First-principles data

Within r²SCAN, MnP-type RhGe(011) (top layer Ge, then Rh) is found to have an electron work function of 4.6 eV.
As-vacancy-assisted migration of As-site Se in zinc blende GaAs (q = -2) was studied in HSE06 (remark: this method missed its lab check), where its 3D migration barrier equals 3.08 eV.
Within DD-RSH-CAM, Si-site Ag in beta-Si3N4 is found to have an emission FWHM at 300 K for hole capture in charge state -3 of 0.65 eV.
Nb on Si's site in SiP2O7 (P63/m) was studied in DD-RSH-CAM, where its E(1+/0) - E_VBM equals 5.24 eV, its E_CBM - E(1+/0) equals 5.93 eV, its E(0/1-) - E_VBM equals 7.31 eV and its E_CBM - E(0/1-) equals 3.86 eV.
A H interstitial in SrSeO3 (P21/c) (at the allowed chemical potentials that minimize its formation energy) was studied in r2SCAN+rVV10 with HSE06 band edges (remark: further charges may be stable), where its formation energy with the Fermi level at midgap equals 1.50 eV.
Within r²SCAN, the (20-1) surface of ScZr5N4 (C2/m) (ending in half a plane of Zr over Zr and 2 N) is found to have an outward shift δz of outer Zr atoms with respect to mid-slab of -0.41 Å.
Within DD-RSH-CAM, a H interstitial in BaZrO3 (R-3c) is found to have an E(1+/1-) - E_VBM of 4.82 eV and an E_CBM - E(1+/1-) of 1.01 eV.
The W vacancy in W2MoSe6 (P-6m2) was studied in r2SCAN+rVV10 with HSE06 band edges, where its number of unpaired electrons in the -3 charge state equals 1 and its number of unpaired electrons in the -4 charge state equals 0.00.
Ba2NdRuO6(100) (C2/m) (top layer 2 O, then NdRu, from the bulk band edges) was studied in r²SCAN (remark: 4f levels left out), where its electron affinity χ equals 3.5 eV.
Within r2SCAN+U, a random alloy of VGaO3 (C2/c) is found to have a mean atomic volume of 10 Å³/atom.
Rb5GeP3(101) (Pnma) (top layer RbP, then 2 Rb, from the bulk band edges) was studied in HSE06, where its IP equals 2.9 eV.
NiAs-type MgTe(11-24) (P63/mmc) (top layer MgTe, then MgTe, from the bulk band edges) was studied in r2SCAN+rVV10, where its electron affinity χ equals 3.7 eV.
The Sb vacancy in BiSnSbO6 (P312) was studied in HSE06 (remark: further charges may be stable), where its E(0/1-) - E_VBM equals 0.53 eV, its E_CBM - E(0/1-) equals 2.91 eV, its E(1-/2-) - E_VBM equals 1.04 eV, its E_CBM - E(1-/2-) equals 2.41 eV, its E(2-/3-) - E_VBM equals 1.23 eV and its E_CBM - E(2-/3-) equals 2.22 eV.
Within HSE06, Te-site N in AgAlTeSe (I212121) is found to have an E(0/1-) - E_VBM of 0.10 eV and an E_CBM - E(0/1-) of 1.97 eV.
Within r2SCAN with HSE06 band edges, Fe on Sb's site in LaPdSbO6 (P312) is found to have a number of unpaired electrons in the +1 charge state of 4, a number of unpaired electrons in the 0 charge state of 3 and a number of unpaired electrons in the -2 charge state of 5.
Within r2SCAN with HSE06 band edges, Ta-site Ti in BiTa7O19 (P-6c2) (Wyckoff 12l, x/a = 0.03, y/b = 0.33, z/c = 0.16) is found to have a zero-phonon line energy E_ZPL for capture of an electron by the defect with charge 0 of 3.51 eV, a Franck–Condon relaxation energy on electron trapping by the 0 charge state of 1.17 eV, an avg. phonon energy (e⁻ capture at q = 0) of 62 meV, a Huang–Rhys factor (lower bound) for electron capture in the 0 charge state of 18.8, a classical electron capture barrier for charge state 0 of 1.16 eV and a peak emission energy E_em for electron capture at charge 0 (if radiative) of 2.33 eV.
Within r2SCAN with HSE06 band edges, Cu on Mg's site in CuMgVO4 (Cmcm) is found to have a zero-phonon line energy E_ZPL for capture of an electron by the defect with charge 0 of 1.33 eV, a Franck–Condon relaxation energy on electron trapping by the 0 charge state of 0.28 eV, an avg. phonon energy (e⁻ capture at q = 0) of 78 meV, a Huang–Rhys factor (lower bound) for electron capture in the 0 charge state of 3.6, a classical electron capture barrier for charge state 0 of 0.99 eV and a peak emission energy E_em for electron capture at charge 0 (if radiative) of 1.05 eV.
Within r2SCAN+rVV10, Nb2IrTe6 (C2/m) is found to have a DOS at E_F with SOC of 0.48 per eV per atom.
The (10-10) surface of YAl2Si2 (P-3m1) (ending in AlSi over AlSi) was studied in r²SCAN, where its electron work function equals 4.7 eV.
Within RPA+ on HSE06's orbitals, C migration by the vacancy mechanism in Si (diamond-cubic, on Si's site, paired with a vacancy of Si, charge 0, unpaired electrons: 2) (remark: If the spin changes on the way, to 0 unpaired electrons, the barrier in r2SCAN could be as low as 2.46 eV; If the spin changes on the way, to 0 unpaired electrons, the barrier in HSE06 could be as low as 2.37 eV; The program warned of gap_may_close and lost_moment; this method missed its lab check) is found to have a 3D migration barrier of 2.47 eV.
N vacancy in Mg3BiN (Pm-3m) was studied in r2SCAN with HSE06 band edges (remark: further charges may be stable), where its E(2+/1+) - E_VBM equals 0.12 eV, its E_CBM - E(2+/1+) equals 1.14 eV, its E(1+/0) - E_VBM equals 1.26 eV and its E_CBM - E(1+/0) equals 0.00 eV.
Within r²SCAN, ordered TiGe0.75Si0.25(014) (P21/m) (top layer Ti4Ge3Si, then Ti4Ge3Si) is found to have an outward shift δz of outer Ti atoms with respect to mid-slab of -0.19 Å, an outward shift δz of outer Ge atoms with respect to mid-slab of 0.15 Å and an outward shift δz of outer Si atoms with respect to mid-slab of 0.07 Å.
Within r2SCAN with HSE06 band edges, F on O's site in YAB (YAl3(BO3)4) (R32) (site 9e at 0.15 0 0.5) (remark: further charges may be stable) is found to have an E(1+/1-) - E_VBM of 5.70 eV and an E_CBM - E(1+/1-) of 1.67 eV.
Sc7C5(001) (C2/m) (top layer a half-occupied layer of C, then Sc) was studied in r²SCAN, where its surface formation energy equals 1.5 J/m².
Within r2SCAN+rVV10, a random alloy of Cu2CdGeTe3Se (I-42m) is found to have a mean atomic volume of 27 Å³/atom.
Ga-site Fe in ordered GaSb0.5P0.5 (I-42d) was studied in r2SCAN with HSE06 band edges, where its E(0/1-) - E_VBM equals 0.55 eV, its E_CBM - E(0/1-) equals 1.05 eV, its E(1-/2-) - E_VBM equals 1.31 eV and its E_CBM - E(1-/2-) equals 0.29 eV.
P-site O in CaCuP (P63/mmc) (at the allowed chemical potentials that minimize its formation energy) was studied in r2SCAN with HSE06 band edges, where its E_form at the VBM (q = +1) equals 3.71 eV, its E_form at the VBM (q = 0) equals 3.70 eV and its E_form at the VBM (q = -1) equals 3.96 eV.
O-vacancy-assisted migration of O-site N in β-Ga2O3 (q = +1) was studied in RPA+ on r2SCAN's orbitals (remark: this method missed its lab check), where its migration energy along the [0 1 0] direction equals 2.34 eV.
La5Ti5O17(100) (Pnnm) (top layer O (out of 5 O), then 4 O (out of 5 O) and O) was studied in r²SCAN, where its tensile surface stress τ averaged over in-plane directions equals 1.9 N/m.
Within r2SCAN with HSE06 band edges, O-site F in Sr2RhSbO6 (P21/c) (Wyckoff site 4e at 0.19, 0.21, 0.46, growth conditions giving the lowest defect formation energy) (remark: further charges may be stable) is found to have an E_form at the VBM (q = +1) of 0.15 eV.
Mg on In's site in CaIn2O4 (Fd-3m) (in the growth that favours it most) was studied in r2SCAN with HSE06 band edges (remark: further charges may be stable), where its E_form at the VBM (q = +1) equals 2.30 eV, its E_form at the VBM (q = 0) equals 1.91 eV and its E_form at the VBM (q = -1) equals 3.10 eV.
Within r²SCAN, Ca4BiPO(110) (I4mm) (top layer a half-occupied layer of Ca, then Ca2BiPO, from the bulk band edges) is found to have an electron affinity χ of 1.2 eV.